Calculations on Mn2CoB2 (Cmmm) with r²SCAN+rVV10 yield a volumetric mass density of 6.94 g cm⁻³, an E_compound − E_competing phases of 44 meV atom⁻¹, an E_coh per atom of 5.29 eV/atom and a total DOS at the Fermi energy of 0.34 per eV per atom.

Calculations on Ag7Te2Se2 (Cm) with r²SCAN yield a volumetric mass density of 7.31 g cm⁻³, an E_compound − E_competing phases of 38 meV atom⁻¹, an E_coh per atom of 2.77 eV/atom and a total DOS at the Fermi energy of 0.44 per eV per atom.

Experiment gives Cu2MnGeSe4 (Pmn21) a density of 5.26 g/cm³ (orthorhombic, calculated from lattice parameters). Calculations on Cu2MnGeSe4 (Pmn21) with r²SCAN yield a volumetric mass density of 5.31 g cm⁻³, an E_compound − E_competing phases of 12 meV atom⁻¹ and an E_coh per atom of 3.58 eV/atom.

Calculations on LiCu2Ge (Fm-3m) with r²SCAN yield a volumetric mass density of 6.91 g cm⁻³, an E_compound − E_competing phases of 16 meV atom⁻¹, an E_coh per atom of 3.48 eV/atom and a total DOS at the Fermi energy of 0.23 per eV per atom.